Compound & System & Functional & Remark & E$_{bind}$ (> 0 if bound) relative to interstitial F 4.1 Å into amorphous HfO$_2$, E$_F$ at VBM (a-InGaZn$_4$O$_7$) [eV] \\
\hline
V_O with added F near the a-HfO$_2$/a-InGaZn$_4$O$_7$ interface & 0.1 Å into the amorphous InGaZn4O7 from interface 2 & r²SCAN & one site in one model; a lower structure may be missing; not checked against measurements & 1.21 \\